DD-PBE0 on HSE06 geometries predicts that a Li-for-Ga substitution next to a Fe-for-Ga substitution in beta-gallium sesquioxide (charge 0, spin 5/2, on the Ga site with 4 O at a mean 1.84 Å and the Ga site with 6 O at a mean 2.00 Å, about C1 symmetry, nucleus: Ga with 6 O at 1.93 to 2.07 Å, 4.68 Å from the atom with the most spin) (remark: the isotropic part lacks core polarization) has an isotropic ⁶⁹Ga hyperfine coupling a of -13.1 MHz and an axial ⁶⁹Ga hyperfine coupling b (A∥ = a + 2b) of -0.23 MHz. r²SCAN on HSE06 geometries gives an interstitial H atom next to a Se-for-As substitution in gallium monoarsenide (charge +1, spin 1/2, about C3v symmetry, nucleus: Ga with 4 As at 2.44 to 2.45 Å, 5.86 Å from the atom with the most spin, mean of 3 alike) (remark: this charge is never the stable one; the isotropic part lacks core polarization; in a test radical the isotropic part was over 25% off the all-electron value) an isotropic ⁶⁹Ga hyperfine coupling a of 30.1 MHz and an axial ⁶⁹Ga hyperfine coupling b (A∥ = a + 2b) of 2.30 MHz. PBEsol on HSE06 geometries predicts that a Si-for-Ga substitution next to a Li-for-Ga substitution in gallium mononitride (charge 0, spin 1/2, about Cs symmetry, nucleus: Ga with 4 N at 1.93 to 1.96 Å, 1.94 Å from the atom with the most spin, mean of 2 alike) (remark: the isotropic part lacks core polarization) has an isotropic ⁶⁹Ga hyperfine coupling a of -68.7 MHz and an axial ⁶⁹Ga hyperfine coupling b (A∥ = a + 2b) of 1.83 MHz. PBEsol on HSE06 geometries gives Ga on P's site in zinc-blende GaP in F-43m (charge +1, spin 3/2, about Td symmetry, nucleus: Ga with 4 Ga at 2.54 to 2.56 Å, part of the defect and with the most spin) (remark: the ground state is unsure; the isotropic part lacks core polarization) an isotropic ⁶⁹Ga hyperfine coupling a of -37.1 MHz and an axial ⁶⁹Ga hyperfine coupling b (A∥ = a + 2b) of 0.00 MHz.